Calculated properties

- Pb2HfTiO6 (P4mm, #99), +0.8% biaxial strain in the (110) plane: PBEsol (remark: doubtful) electron band mass 0.95 m₀
- HfSnTe2Se2 (C2, #5), +0.75% uniaxial strain along [100]: GLLB-SC electron band mass 0.52 m₀
- MgSn2GeO4 (Cm, #8), at 2 GPa: rev-vdW-DF2 electron band mass 1.93 m₀
- Zr3Sn3N8 (R3): PBEsol electron band mass 0.28 m₀
- PbB2GeO6 (R-3, #148): PBEsol electron band mass 0.57 m₀
- AlBN2 (P-6m2, #187), at 1 GPa: PBE+D3(BJ) electron band mass 0.68 m₀
- CdZn3Se4 (P-43m, #215): GLLB-SC electron band mass 0.11 m₀
- KLaTi2O6 (Amm2, #38), +3.6% shear strain between [001] and [100]: PBE+U electron band mass 1.08 m₀
- orthorhombic Ca2Si, -3% uniaxial strain along [010], other dimensions held: PBEsol (remark: doubtful: the gap is so narrow that the bands may be inverted) electron band mass 0.17 m₀
- Cu2AlGaO4 (P-3m1, #164): PBE+U electron band mass 0.44 m₀
- ZrHf3O8 (P-4m2, #115), on the lattice of ZrTi3O8: PBE electron band mass 0.58 m₀
- AgZn2InSe4 (I-42m): PBE electron band mass 0.05 m₀
- GeO2 (Pccn, #56), +4.5% biaxial strain in the (001) plane, other dimensions held: PBEsol electron band mass 0.36 m₀
- ScInAl2O6 (P-3m1): PBE electron band mass 0.46 m₀
- m-HfO2, -0.75% biaxial strain in the (001) plane: vdW-DF-cx electron band mass 1.31 m₀
- RbCuMnS2 (I-4m2, #119), -3% biaxial strain in the (001) plane: PBE electron band mass 1.81 m₀
- Ga2AlAs3 (I-4m2): rSCAN electron band mass 0.08 m₀
- PbSi4C5 (R3m), +2.4% biaxial strain in the (0001) plane, other dimensions held: GFN1-xTB (tight binding) electron band mass 0.44 m₀
- Cd2SeS (P-4m2, #115), -1% uniaxial strain along [100]: PBE electron band mass 0.09 m₀
- CaCo2Se4 (Fd-3m, #227): PBEsol+U electron band mass 0.47 m₀
- MgCdZn2Si2O8 (C2, #5), -1.5% biaxial strain in the (010) plane, other dimensions held: SCAN electron band mass 0.36 m₀
- 3R-MoS2 (R3m, #160), +0.75% shear strain between [0001] and [11-20]: LDA (remark: doubtful: the result may have an error that comes from the set-up or the analysis) electron band mass 0.58 m₀; vs lab value: MoS2 (P63/mmc): electron mass = 0.85 m_e (approximate, electron-doped surface layer, density of order 1e13 cm-2, ARPES)
- Zn5Se4Te (I-4m2, #119), +4.5% shear strain between [110] and [001]: PBEsol electron band mass 0.09 m₀
- KYHf2O6 (P4/mmm, #123): PBEsol electron band mass 0.50 m₀